We ran r2SCAN meta-GGA on Ca7Co6O19 (P1) and found that its volume is 10.9 Å³/atom.
We ran r2SCAN meta-GGA on U2TcN2 (I4/mmm) and found that its energy of formation is -1.17 eV/atom.